First-principles data

We ran one-shot HSE06 on r2SCAN+rVV10 orbitals and geometries on a free-standing (-111) film of 6 cation layers cut from monoclinic (P21/c) HfO2 (bare, doped with 2 Lu for Hf and 1 O vacancy per 44 Å² cell, dopants in the second cation layer) (remark: not checked against measurements) and found that its solution energy (taking up bixbyite Lu2O3 and giving off monoclinic HfO2) is 0.540 eV per Lu.

We ran CCSD(T)//ωB97X-D3(BJ) on the gas-phase dissociative ionization e⁻ + SeOF4 → SeF4⁺ + O + 2 e⁻ (remark: not checked against measurements) and found that its thermodynamic threshold energy at 0 K is 14.45 eV.

When an O atom (bonded to 3 Ga; 2.75 Å from the defect) at an O vacancy holding two H (charge 0; as two H on metals; the missing O was bonded to 3 Ga; nearest metals Ga at 1.6 Å, Ga at 2.2 Å, Ga at 3.1 Å, Zn at 3.2 Å and Ga at 3.3 Å) in amorphous Ga-Zn-O with Ga:Zn = 2:1 is calculated with r2SCAN (remark: not checked against measurements; a learned potential made the glass; with the core hole its sign may differ), the initial-state O 1s binding energy relative to the average for oxygen in the defect-free film is 0.18 eV and the initial-state O 1s core-level shift (CLS) from the same atom's binding energy in the pristine structure is -0.09 eV.

We ran PBE0-D3(BJ)//ωB97X-D3(BJ) on the gas-phase dissociative ionization e⁻ + AsOCl3 → AsCl3 + O⁺ + 2 e⁻ (remark: not checked against measurements) and found that its thermodynamic threshold energy at 0 K is 16.71 eV.

We ran CCSD(T)//ωB97X-D3(BJ) on the gas-phase ion-pair formation e⁻ + SnMe2(OMe) → SnMe(OMe)⁺ + CH3⁻ + e⁻ (remark: not checked against measurements) and found that its thermodynamic threshold energy at 0 K is 9.29 eV.

When gaseous AlF3(C2H4) (name: (ethylene)trifluoroaluminium) is calculated with ωB97M-V//ωB97X-D3(BJ), the C(2p) character of the attached electron's orbital in the anion's rearranged structure is 86 % and the r_rms of the excess-electron orbital (rearranged anion) is 1.6 Å.

When a Ga atom (neighbours O at 1.81, 1.84 and 1.86 Å; nearest metal Ga at 2.84 Å; 1.73 Å from the defect) with the most spin in its sphere at an O vacancy (charge +1; the missing O was bonded to 3 Ga; nearest metals Ga at 1.7 Å, Ga at 1.7 Å, Ga at 1.9 Å, Ga at 3.2 Å and Zn at 3.3 Å) in amorphous Ga-Zn-O with Ga:Zn = 5:1 is calculated with r2SCAN (remark: a learned potential made the glass; this form is never the stable one in HSE06), the local s spin magnetization inside the PAW sphere is 0.086 electrons, the p-projected spin density integrated over the atomic PAW sphere is 0.095 electrons and the on-site d spin population (PAW sphere) is 0.009 electrons.

We ran B2GP-PLYP-D3(BJ)//ωB97X-D3(BJ) on CHFBr⁺ formation from gas-phase CHFBr₂ (e⁻ + CHFBr₂ → CHFBr⁺ + Br + 2e⁻) (remark: this method's mean absolute error is over its lab check's limit) and found that its thermodynamic threshold energy at 0 K is 10.98 eV.

We ran r2SCAN on an O atom (bonded to 2 Ga and 1 Zn; 1.95 Å from the defect) at interstitial H (charge -1; as a hydroxyl; nearest metals Zn at 2.5 Å, Zn at 2.7 Å, Zn at 2.8 Å, Ga at 2.9 Å and Ga at 3.0 Å) in amorphous Ga-Zn-O with Ga:Zn = 1:2 (remark: not checked against measurements; a learned potential made the glass; it may ionize in a larger cell; metals trap two of the electrons, and in HSE06 such forms are almost never as stable as charge +1; without the cell's charged background, about 0.2 eV higher per unit of positive charge; with the core hole its sign may differ) and found that its initial-state O 1s binding energy relative to the average for oxygen in the defect-free film is -0.01 eV and its initial-state O 1s core-level shift (CLS) from the same atom's binding energy in the pristine structure is 0.15 eV.

We ran PBEsol on polar orthorhombic (Pca21) ZrO2 with La on 3.12% of the cation sites and Nb on 3.12% of the cation sites (stress-free, one quasi-random Zr30LaNbO64 cell, single domain, axis 1 the long one and 3 along the polarization as counted from fluorite) (remark: not checked against measurements) and found that its d33 piezoelectric coefficient is -2.9 pm/V, its d31 piezoelectric coefficient is -3.4 pm/V, its d32 piezoelectric coefficient is -2.7 pm/V, its d15 piezoelectric coefficient is -3.4 pm/V, its d24 piezoelectric coefficient is 10.5 pm/V and its d33,f with in-plane substrate clamping, along c is -4.88 pm/V.

We ran r2SCAN+rVV10 on the reaction aniline → NHPh* + H* (by N-H scission, with further changes of bonds) on bare C54-TiSi₂(001) slab (cell footprint 1.57 nm²) (remark: this method missed its lab check on barriers; includes a rearrangement of the surface; other bonds change too; the slab has a lower form) and found that its surface reaction barrier starting from the adsorbed state is 1.04 eV.

When the etch step (*Si)GeH2Cl + HF(g) → *SiH + GeH2ClF(g) (HF breaking the last Ge-Si back bond) on hydrogen-terminated silicon (111) with one Si-H bond per top-layer atom (computational cell spanning 1.15 nm² in the surface plane) is calculated with r2SCAN+rVV10 (remark: not checked against measurements), the E_ads of the reactant (negative if bound) is -0.32 eV, the ΔE_rxn with reactants and products at infinite separation is -0.05 eV, the energy of the adsorbed products relative to the separated reactants is -0.22 eV and the desorption energy of the gas-phase product is 0.17 eV.